Simulation summary

According to r²SCAN, Al grain-boundary diffusion in fcc Ir along the Σ5 (310)[001] symmetric tilt boundary (remark: this method missed its lab check) has a segregation energy from the Ir lattice interior, most stable bulk site as reference (negative = stable segregation) of -0.18 eV.